DFT results

We ran PET-OMat-S (machine-learned potential) on monoclinic ordered In0.25Ga0.375Al0.375N (Pm) (Pm atomic arrangement with 67% mixed pairs) and found that its relative energy taking the Pm atomic ordering with 60% unlike-species pairs as zero is -0.692 meV atom⁻¹.